tetragonal MnCs3I5 in I4/mcm, neutral V_I (next to 1 Mn), 36-atom supercell by PBEsol+DMFT -> largest lasting moment of a d shell in the paramagnet 4.858 μB, largest instantaneous moment of a d shell 4.872 μB